Calculated properties

## Fe7Al4Ge6 (iron aluminum germanide) [No. 229]
r2SCAN results
remark: doubtful
average DOS within approximately ±0.4 eV of the Fermi level: 0.407 states/eV per atom
near-E_F spin polarization: -57.77 %
maximum local spin moment: 1.952 Bohr magnetons

## Hf6C3N2O [C2/m], (100) surface, 13.7 Å film
r2SCAN results
work function φ: 2.42 eV

## intermetallic BaSr2Ag6 [No. 191], (10-10)-oriented surface, 7.1 Å film
r2SCAN results
work function φ: 3.28 eV

## Y2Sc4InN7 (yttrium scandium indium nitride) [No. 44], neutral scandium vacancy (site 2 of 4), 28-atom cell
SCAN results
remark: doubtful: the moment doesn't fit the electron count, so bands are partly filled on this k-mesh
total spin magnetic moment of the cell: 2.723 Bohr magnetons
maximum local spin moment: 0.407 Bohr magnetons

## intermetallic Zr8Zn4InGa3 [No. 71]
MACE-MPA-0 (machine-learned potential) results
cell volume per atom: 19.1 Å³/atom

## CrB-type vanadium monoboride [No. 63], (100)-oriented surface, 4.5 Å film
LDA results
work function φ: 4.39 eV

## KNaTlPO4 [No. 82]
WC results
remark: doubtful: it includes the strain energy of another functional's geometry
E_mix (ref. Na2TlPO4 and K2TlPO4, both I-42m): -4.248 meV/atom

## hexagonal titanium diboride, titanium-site platinum, 1 in 8
WC results
remark: doubtful: it includes the strain energy of another functional's geometry
substitutional energy: 5.38 eV

## Hf8In3GaC4 (hafnium indium gallium carbide) [No. 44]
PET-OMat-S (machine-learned potential) results
ΔH_f: -0.75 eV atom⁻¹

## intermetallic Mg4IrCu [No. 97]
rMS-RPBEl results
average DOS within approximately ±0.4 eV of the Fermi level: 0.286 states/eV per atom

## CdSnO3 [R-3c]
r2SCAN results
strong-absorption onset (α = 10 μm⁻¹): 3.343 eV
R(589 nm): 15.01 %
refractive index at 589 nm: 2.264
k at 589 nm: 0.049
refractive index at 193 nm: 2.311
k at 193 nm: 0.745

## RuIr3 [P63/mmc]
TM results
average DOS within approximately ±0.4 eV of the Fermi level: 1.097 states/eV per atom

## Na3Ba3PBi2 [No. 157], neutral bismuth vacancy, 27-atom cell
DD-r²SCANH results
calculated largest energy gap near the Fermi level: 0.561 eV
maximum local spin moment: 0.020 Bohr magnetons

## Fe7Ir [I4/mmm], neutral Fe vacancy (site 3 of 3), 32-atom cell
r2SCAN results
average DOS within approximately ±0.4 eV of the Fermi level: 0.650 states/eV per atom
near-E_F spin polarization: -50.56 %
total spin magnetic moment of the cell: 78.19 Bohr magnetons
maximum local spin moment: 3.041 Bohr magnetons

## Sr2CaMoN4 [Pmn21], neutral Sr interstitial, 32-atom cell
HSE06 results
displacement d_max of the most displaced host atom: 1.823 Å

## LiCaAs (lithium calcium arsenide) [No. 62], (001)-oriented surface, 3.9 Å film
PET-OMAD-S (machine-learned potential) results
specific surface energy: 0.73 J/m²